First-principles data

[r²SCAN] carbon substituted for silicon near the interface of SiO2 with the (11-20) face of 4H-SiC, d = 0.6 Å from interface 2 into a-SiO2, first shell 1 C / 3 O (remark: one site in one model; one charge is only metastable; the same calculation in HSE06 missed its lab check): ε(+1/0) − E_VBM, 4H-SiC = -0.03 eV